Computed values

At the HSE06 level, a Na_Al center in sapphire (aluminium oxide) (charge +1, spin 3/2, about C3 symmetry, nucleus: Na with 6 O at 2.12 to 2.23 Å, part of the defect, 2.12 Å from the atom with the most spin) (remark: the ground state is unsure) shows a quadrupole coupling eQVzz/h of ²³Na of 1.30 MHz, a field-gradient asymmetry η of 0.00, a net spin on the atom (in its Voronoi cell) of 0.041 electrons, a net s spin on the atom (in its PAW sphere) of 0.005 electrons and a net p spin on the atom (in its PAW sphere) of 0.014 electrons.